Calculated properties

HSE06 gives LaSiZn3 (P4mm, tetragonal) (remark: doubtful: it includes the strain energy of another functional's geometry) an E_f of -0.43 eV atom⁻¹. r²SCAN+rVV10 predicts that PtRuW2 (Pmmm, orthorhombic) has an E_f of -0.12 eV atom⁻¹. WC gives CaCd2Cs2Se4 (C2/m, monoclinic) an E_f of -1.30 eV atom⁻¹. r²SCAN+rVV10 gives Al2As2GaInPSb (Pm, monoclinic) (remark: doubtful: it includes the strain energy of another functional's geometry) an E_f of -0.38 eV atom⁻¹. RPA@r²SCAN predicts that CNNbTi (Pmm2, orthorhombic) has an E_f of -0.69 eV atom⁻¹. r2SCAN predicts that Mg3Zr (Cmmm, orthorhombic) has an E_f of 0.07 eV atom⁻¹. HSE06 predicts that Sb2Zn (I4_122, tetragonal) has an E_f of -0.03 eV atom⁻¹. r2SCAN predicts that AlPbRe (P4/nmm, tetragonal) has an E_f of 0.20 eV atom⁻¹. PBEsol+SOC predicts that Ca2Ge2RhRu (P-4m2, tetragonal) (remark: doubtful: it includes the strain energy of another functional's geometry) has an E_f of -0.68 eV atom⁻¹. MS1 gives C3Lu2N6 (C2/m, monoclinic) an E_f of -0.76 eV atom⁻¹. LAK predicts that KNa2Au3SbAs (R3m) has an E_f of -0.52 eV atom⁻¹. SevenNet-0 (machine-learned potential) gives NbPd (Pmma) an E_f of -0.27 eV atom⁻¹. rev-vdW-DF2 predicts that WZr4 (I4/m, tetragonal) (remark: doubtful: it includes the strain energy of another functional's geometry) has an E_f of 0.05 eV atom⁻¹. MS1 predicts that Ge7Si4Sn3 (R3m, rhombohedral) (remark: doubtful: it includes the strain energy of another functional's geometry) has an E_f of 0.11 eV atom⁻¹. WC gives AuMg2Sc (P4mm, tetragonal) (remark: doubtful: it includes the strain energy of another functional's geometry) an E_f of -0.42 eV atom⁻¹. HSE06 gives AsO4Ta (Cm, monoclinic) an E_f of -2.09 eV atom⁻¹. r2SCAN predicts that GaMgO4Sc (Imma, orthorhombic) has an E_f of -2.97 eV atom⁻¹. rVV10 gives NbRh3V2 (P4/mmm, tetragonal) an E_f of -0.37 eV atom⁻¹. r2SCAN predicts that Cu2GeS3TeZn (Cm, monoclinic) has an E_f of -0.45 eV atom⁻¹. r2SCAN predicts that CoZnSi (P21/m) has an E_f of -0.18 eV atom⁻¹. HSE06 predicts that Li2HgTe2 (I4/mmm) has an E_f of -0.65 eV atom⁻¹. PBEsol gives NiPdZr4 (I422, tetragonal) an E_f of -0.41 eV atom⁻¹. r2SCAN gives Ge3La2S6 (R3m, rhombohedral) (remark: doubtful: it includes the strain energy of another functional's geometry) an E_f of -1.03 eV atom⁻¹. r2SCAN gives Br6Cu2Ru (R-3, rhombohedral) (remark: doubtful: it includes the strain energy of another functional's geometry) an E_f of -0.53 eV atom⁻¹.